Task: estimate the DFT-HSE06 result for a neutral S vacancy (next to 2 Ag and 2 Ti) in Ti3Ag3S8 [R-3m, #166] (28-atom supercell, referenced to the pure elements) (remark: doubtful: it includes the strain energy of another functional's geometry).
Answer: formation enthalpy 0.73 eV

Q: What does DFT-r2SCAN give for substitutional Ta on the Au site in A15 V3Au (1/8 substitution)?
A: The a-axis length is 4.847 Å, the ⟨d_NN⟩ (dopant site, 12-fold coordination) is 2.694 Å and the volume change per atom is 0.440 %.

Task: estimate the GAM result for LaY2RhPd2Sn3 [Amm2, #38].
Answer: DOS near E_F (about ±0.2 eV) 0.651 states/eV per atom

Task: estimate the HSE06+D3(BJ) result for a nanosheet of Ge3As2P [C2/m, #12] (2 layers thick).
Answer: E_vac − E_VBM 5.33 eV